Simulation summary

compound & symmetry & method & density [g/cm^3] & energy above the convex hull of competing phases [meV per atom] & E$_{coh}$ per atom [eV atom⁻¹] \\
\hline
Nb$_{6}$In$_{5}$MgO$_{24}$ & No. 2 & DFT (r2SCAN) & 5.90 & 36 & 5.86 \\